First-principles data

PBE gives perovskite KTaO₃ (under 15 GPa) (remark: doubtful) a hole mass (harmonic mean over directions) of 1.346 m_e.
r2SCAN predicts that NaNbN₂ in R3̄m (remark: doubtful) has a hole mass (harmonic mean over directions) of 0.341 m_e.